Task: estimate the r2SCAN-L result for L21 NbRu$_{2}$Al.
Answer: density of states within about 0.4 eV of the Fermi energy 0.094 states/eV per atom

Q: What does DFT-PBEsol give for a (010) slab of ordered Sb$_{2}$Se$_{1.5}$Te$_{1.5}$ (Immm) (12.1 Å thick film)?
A: The density of states within about 0.2 eV of the Fermi energy is 0.556 states/eV per atom.

Task: estimate the MACE-MPA-0 (machine-learned potential) result for Au substituting for Cu in Co7Cu (Fm-3m) (1 in 4).
Answer: substitution energy E$_{sub}$ 0.52 eV

Task: estimate the DFT-PBEsol result for the (10-10) surface of Y3ZnGa2 (P-3m1) (4.3 Å film).
Answer: E$_{vac}$ − E$_{F}$ 3.28 eV

Q: What does MS0 give for $\mathrm{Ir_{Ru}}$ in titanium ruthenium aluminum nitride Ti$_{4}$RuAlN$_{2}$ (P$\bar{6}$m2) (substituted fraction x = 1/4) (remark: doubtful: it includes the strain energy of another functional's geometry)?
A: The substitution energy E$_{sub}$ is -0.71 eV.

Q: What does DFT (LDA) give for a (010) slab of Rb$_{2}$Cd$_{2}$OSe$_{2}$ (C2/m) (10.6 Å thick film)?
A: The valence band maximum below the vacuum level is 4.85 eV.

Q: What does DFT-r2SCAN give for neutral $\mathrm{v_{Sn}}$ in Zr$_{6}$PdSn$_{2}$ intermetallic (P31m) (relative to the pure elements, supercell of 27 atoms)?
A: The formation enthalpy is 3.91 eV.

Task: estimate the r2SCAN+SOC result for neutral $\mathrm{Sn_{Ag}}$ in MgAg$_{2}$Sn intermetallic (P4/mmm) (relative to the pure elements, supercell of 32 atoms) (remark: doubtful: it includes the strain energy of another functional's geometry).
Answer: formation enthalpy 0.79 eV